Computed values

Bi2Ca2O2Se3 (C2/m, monoclinic) / r2SCAN meta-GGA / size of the Bi NMR quadrupolar coupling CQ 223 MHz / maximum bismuth nuclear quadrupole resonance (NQR) frequency 37.0 MHz / Vzz(O) 7.92 ×10²¹ V/m² / EFG asymmetry parameter η at the O site 0.06 / size of the O NMR quadrupolar coupling CQ 4.91 MHz / maximum oxygen nuclear quadrupole resonance (NQR) frequency 1.47 MHz
CaCm2S4 (I-42d) / r2SCAN meta-GGA / size of the S NMR quadrupolar coupling CQ 2.72 MHz / maximum sulfur nuclear quadrupole resonance (NQR) frequency 1.53 MHz
Ni9PdAl2 (P4/mmm) / r2SCAN meta-GGA / size of the Al NMR quadrupolar coupling CQ 0.503 MHz / maximum aluminum nuclear quadrupole resonance (NQR) frequency 0.151 MHz
AlZrMg14 (P-6m2, hexagonal) / r2SCAN meta-GGA / size of the Al NMR quadrupolar coupling CQ 1.73 MHz / maximum aluminum nuclear quadrupole resonance (NQR) frequency 0.519 MHz